First-principles data

[optB86b-vdW] (110)-oriented intermetallic MgAu2Sn surface (Fm-3m), 9.5 Å thick film (remark: doubtful: it includes the strain energy of another functional's geometry): surface energy = 0.73 J/m2
[rev-vdW-DF2] barium magnesium platinum oxide Ba2MgPtO6 (Fm-3m), substitutional Sn on the Mg site, 1-in-4 replacement: density of states within about 0.4 eV of the Fermi level = 0.588 states/eV per atom
[DFT (r2SCAN)] barium vanadium fluoride BaVF6 (R-3) (remark: doubtful): mean electron mass = 7.70 m_e
[DFT (r2SCAN)] intermetallic Fe3Al (I4/mmm), substitutional Pb on the Al site, 1-in-8 replacement: density of states within about 0.4 eV of the Fermi level = 0.680 states/eV per atom, spin polarisation near the Fermi level = -46.01 %, net spin moment of the cell = 56.83 μB, largest spin moment on one atom = 2.661 μB
[DFT-PBEsol] Sc3IrO (R-3c), (10-10) surface, 5.3 Å film: calculated band gap = 0.00 eV
[DFT-PBEsol] intermetallic CrIr2Rh (I4/mmm): density of states within about 0.4 eV of the Fermi level = 1.026 states/eV per atom, spin polarisation near the Fermi level = 13.82 %, largest spin moment on one atom = 1.164 μB
[DFT (r2SCAN)] zirconium titanium oxide ZrTi2O6 (C2), neutral vacant Zr site, 36-atom host supercell, chemical potentials taken from the elemental phases (remark: doubtful: it includes the strain energy of another functional's geometry): defect formation energy = 16.15 eV
[hybrid DFT (HSE06)] In3Ga2Sn2 (C2/m), (100) surface, 15.3 Å film (remark: doubtful: it includes the strain energy of another functional's geometry): surface energy = 0.42 J/m2
[DFT (LDA)] InGeS3, substitutional Te on the S site in a sheet, doped with 4.17% tellurium (remark: doubtful): ionization energy = 6.34 eV
[DFT (r2SCAN)] Mo4Cr3WMn4Al4 (P-43m) (remark: doubtful: the cell isn't fully relaxed): net moment = 0.62 μB/atom
[DFT-PBEsol] LuScTl2Se4 (P2/m) (remark: doubtful): mean electron mass = 0.74 m_e
[DFT (r2SCAN)] (110)-oriented intermetallic Ba4AuAg2 surface (C2/m), 13.8 Å thick film: work function = 2.33 eV